{"compound": "clean amorphous HfO2", "system": "HfCl4 adsorbed, 1.19 nm² surface unit cell", "method": "r2SCAN+rVV10", "remark": "one patch of a glass that a learned potential made; the adsorbed molecule has a nearly broken bond", "closest approach of the molecule's Hf to any surface O atom [Å]": 2.04, "closest approach of the molecule's Cl to any surface Hf atom [Å]": 2.45, "percentage elongation of the most stretched Hf-Cl bond of the adsorbate [%]": 22, "Bader charge of the adsorbate [e]": -0.10}
{"compound": "a free-standing (010) film of 6 cation layers cut from polar orthorhombic (Pca21) ZrO2", "system": "polar axis c, with 1 NH3 taken up on each face per 27 Å² cell", "method": "one-shot HSE06 on r2SCAN+rVV10 orbitals and geometries", "remark": "not checked against measurements; sensitive to the arrangement of H; the k-mesh can miss a band edge", "IP (average of both sides) [eV]": 6.24, "EA (average of both surfaces) [eV]": 0.80, "calculated band gap (counting any surface states) [eV]": 5.44}
{"compound": "β-Si3N4(0001) with 6.0 NH2 and 6.0 NH per nm²", "system": "band of the antisymmetric N-H stretch of weakly hydrogen-bonded NH2 bonded to Si (2 modes per cell) at the reacting site before the step N-H* + SiMe2(NMe2)2 → N-SiMe(NMe2)2* + CH4, 1.5 nm² cell", "method": "PBEsol", "remark": "not checked against measurements; rough, from few k-points", "infrared intensity per cell, sum of the two in-plane polarizations [km/mol]": 72}
{"compound": "Sr-site-substituted SrTiO3 in the perovskite structure (4 Ba per 8 f.u.)", "system": "one quasi-random cell, (001) film at +2% biaxial strain, space group Ama2, pseudocubic axes a ≤ b", "method": "LDA", "remark": "not checked against measurements; for one orientation of the dopants; omits the quantum motion that keeps real SrTiO3 non-polar; includes local shifts around the defects", "average polar displacement of Ti along a [Å]": 0.121, "polar displacement parallel to b averaged over titanium sites [Å]": 0.121, "c component of the average Ti polar displacement [Å]": 0.000}
{"compound": "bare α-quartz SiO2(0001), closed by siloxane bridges", "system": "band of the C-H stretch of CH2 bonded to C and N (the lower in wavenumber of 2 such; 2 modes per cell) at the reacting site after the step Hf(NEtMe)4 → Hf(NEtMe)3* + NEtMe*, 1.4 nm² supercell", "method": "r2SCAN+rVV10", "remark": "not checked against measurements; the product may have lower forms", "absolute IR intensity A per cell (E-field perpendicular to the surface) [km/mol]": 13}
{"compound": "the gas-phase dissociation SiH2FCl → SiHFCl + H", "method": "PBE0-D3(BJ)//ωB97X-D3(BJ)", "remark": "not checked against measurements", "ΔE_diss(0 K) [eV]": 3.77}
{"compound": "wurtzite AlN doped with 8.33% Lu on the cation sites", "system": "(0001) film, ε_xx = ε_yy = +2%, single SQS cell (Al44Lu4N48)", "method": "LDA", "remark": "not checked against measurements", "open-circuit LA velocity along c, v_L^D [km/s]": 8.86}
{"compound": "wz-Al0.75Sc0.25N containing substitutional C and O at anion-site fractions of 2.08% and 2.08%, respectively", "system": "zero stress, single Al36Sc12CN46O SQS, monodomain state", "method": "LDA", "remark": "the same calculation in r2SCAN+rVV10 missed its lab check", "piezoelectric coefficient d33 [pm/V]": 21.1, "piezoelectric coefficient d31 [pm/V]": -7.5, "piezoelectric coefficient d15 [pm/V]": -2.7, "d33,f with in-plane substrate clamping, along c [pm/V]": 12.00}
{"compound": "Dy2O3", "space_group": "Ia-3", "system": "interstitial copper atom", "method": "DD-RSH-CAM", "remark": "a lower state may be missing; the carriers may be the host's own; this method missed its lab check on levels", "zero-phonon energy for electron capture at a centre of charge +2 [eV]": 3.72, "Franck-Condon shift d_FC for capture of an electron by a center of charge +2 [eV]": 1.69, "emission peak energy for radiative electron capture in charge state +2 [eV]": 2.03, "emission bandwidth at 300 K for electron capture by a center of charge +2 [eV]": 0.80}
{"compound": "wurtzite GaN doped with 8.33% La on the cation sites", "system": "(0001) layer biaxially strained by -2%, one quasi-random Ga44La4N48 structure, one polar domain", "method": "LDA", "remark": "not checked against measurements", "e33 [C m⁻²]": 0.73, "e31 [C m⁻²]": -0.69, "e15 [C m⁻²]": -0.52, "e31,f [C m⁻²]": -0.93}
{"compound": "substitutional fluorine impurity (F_O) in amorphous In-Ga-Zn-O of composition In:Ga:Zn = 1:1:4", "system": "O site originally coordinated by Ga (1.84 Å), two Zn (1.99 and 2.25 Å) and In (2.18 Å)", "method": "DD-PBE0", "remark": "a learned potential made the glass; not checked against measurements; one site in one model", "(+/-) level's depth below the conduction band minimum [eV]": 0.00}
{"compound": "diamond cubic Si", "space_group": "Fd-3m", "system": "interstitial Ir, charge 0, spin 1/2, about Cs symmetry, nucleus: Si with 4 Si at 2.35 to 2.37 Å, 3.8 Å from the atom with the most spin, mean of 2 alike", "method": "PBEsol on HSE06 geometries", "Voronoi spin population of the atom [electrons]": 0.015}